monoclinic ZrO2, Ge–Hf complex (Ge_Zr–Hf_Zr), charge -1, spin 1/2, about C1 symmetry, nucleus: Hf with 7 O at 2.04 to 2.27 Å, part of the defect, 3.06 Å from the atom with the most spin / r2SCAN on HSE06 geometries (remark: this charge is never the stable one; the isotropic part lacks core polarization) / ¹⁷⁷Hf isotropic hyperfine parameter a_iso: 2.59 MHz / ¹⁷⁷Hf dipolar HFC A_dip (A∥ = A_iso + 2A_dip): 0.44 MHz
monoclinic HfO2 (space group P2_1/c, No. 14), W–vacancy complex (W_Hf–V_O), on O bonded to 4 Hf at 2.20 Å on average, magnetization 1 μB per cell at charge +1 and 2 μB per cell at charge 0 / r2SCAN (remark: such values missed their lab check) / emission bandwidth at 0 K for electron capture by a center of charge +1: 0.47 eV
α-quartz SiO2, Hf–F complex (Hf_Si–F_i), net magnetization 1 μB (q = 0), 0 μB (q = -1), metastable geometry for q = 0 / r2SCAN (remark: from an extrapolated curve; such values missed their lab check) / reorganisation energy λ for q = 0, starting at the q = -1 equilibrium geometry: 0.95 eV / Huang–Rhys factor on the q = 0 potential energy surface, starting from the q = -1 structure: 23
gaseous TeH(NHtBu), name: (tert-butylamido)hydridotellurium / ωB97M-V//ωB97X-D3(BJ) (remark: not checked against measurements; the ion is at best metastable) / adiabatic ionization energy (AIE): 7.53 eV
gaseous ZnMe(dmae), name: (2-dimethylaminoethoxo)(methyl)zinc / binary-encounter-Bethe (BEB) theory on G0W0 levels//ωB97X-D3(BJ) (remark: not checked against measurements) / total cross section for ionization by electron impact at 70 eV: 20.9 Å² / total cross section for ionization by electron impact at 100 eV: 20.9 Å² / total cross section for ionization by electron impact at 200 eV: 17.6 Å² / total cross section for ionization by electron impact at 500 eV: 11.0 Å² / total cross section for ionization by electron impact at 1000 eV: 6.85 Å²
Pt(C2H4)F5 on the (111) surface of platinum / r2SCAN+rVV10//rev-vdW-DF2 (remark: the same calculation in rev-vdW-DF2 missed its lab check; some starts fell apart, so it may be short-lived) / reaction energy to form it from solid platinum and gaseous CH4, HF and H2: 5.23 eV
alpha-Si3N4 (space group P31c, No. 159), Re-on-Si substitution, Wyckoff position 6c, coordinated by 4 N at an average distance of 1.74 Å / DD-RSH-CAM / nearest-neighbor Re-N distance (charge state -4): 1.79 Å / rhenium displacement from the lattice site in the -4 charge state: 1.03 Å / rhenium displacement from the lattice site in the -5 charge state: 0.92 Å
reaction Mo((CH3)3CN)2(N(CH3)2)2* + H* → Mo((CH3)3CN)2(N(CH3)2)* + HN(CH3)2* on Mo/Si-terminated tetragonal MoSi2(110) / r2SCAN+rVV10//rev-vdW-DF2 (remark: the same calculation in rev-vdW-DF2 missed its lab check) / transition-state energy relative to the separately adsorbed reactants: 1.04 eV
atomic H adsorbed on Al/Ir-terminated IrAl(110) precovered with 8.8 CH3 per nm², 1.02 nm² cell / RPBE//rev-vdW-DF2 (remark: the same calculation in rev-vdW-DF2 missed its lab check on clean surfaces) / formation energy referenced to gas-phase H2: -0.17 eV / change in adsorption energy relative to the clean surface (positive = weaker binding): 0.34 eV
pristine Cu(111) surface, reaction AlMe* → Al* + Me* (further dissociation; following AlMe3 → AlMe2* + Me* and then AlMe2* → AlMe* + Me*; the grafted Al is bonded to three Cu of the surface), surface supercell of 0.88 nm² / r2SCAN+rVV10 / d(Al–C) at the TS (bond cleaved): 2.77 Å / lower bound on ν‡ (imaginary mode, absolute value): 148 cm⁻¹
BiSbTe3 (space group P2/m, No. 10), B-on-Bi substitution, alloy with an ordered atomic arrangement / r2SCAN+rVV10 / Q_Bader(B), q = 0: 0.00 e
CHCCHCCH on the (100) surface of iridium / rev-vdW-DF2 / minimum bond length from adsorbed-species carbon to surface iridium: 2.05 Å / d_C–H of the adsorbed species: 1.10 Å / maximum C-C bond length within the adsorbate: 1.48 Å
Ga2O3 in the amorphous state, Ga atom (bonded to 4 O; 3.80 Å from the defect) at an O vacancy (charge 0; the missing O was bonded to 3 Ga; nearest metals Ga at 1.4 Å, Ga at 1.5 Å, Ga at 2.3 Å, Ga at 3.3 Å and Ga at 3.3 Å) / HSE06 on r2SCAN geometries (remark: such values missed their lab check; a learned potential made the glass) / C_Q(⁷¹Ga): -18.3 MHz
4H-SiC (space group P6_3mc, No. 186), Mg–Sc complex (Mg_Si–Sc_Si), lowest-energy configuration for each charge state / DD-r2SCAN (remark: the spin is unsure; not checked against measurements) / lowest principal elastic dipole moment at charge 0 (positive sign: defect expands the lattice): 21.2 eV / intermediate principal elastic dipole component, charge 0 (sign convention: positive = expansive): 26.2 eV / P1 in the 0 charge state (elastic dipole principal values ordered P1 ≥ P2 ≥ P3, positive for dilatation of the crystal): 26.9 eV
adsorbate-free Pd(111), Xe atom (bonded to Pd of the surface) of reacted XeF2 (split into Xe (on Pd) and 2 × F (on Pd)), at a coverage of 0.95/nm² / RPBE ΔSCF on r2SCAN+rVV10 geometries (remark: its lab check passed, but had no case like this; other products may be lower) / Xe 3d5/2 binding energy (referenced to the Fermi level, calibrated to one measured line): 669.67 eV
AlN, B–Ca complex (B_Al–Ca_Al), charge -1, Cs symmetry, local vibrational mode: the highest of 3, mainly a stretch of N-B / HSE06 at r2SCAN's lattice / harmonic vibrational frequency: 1133 cm⁻¹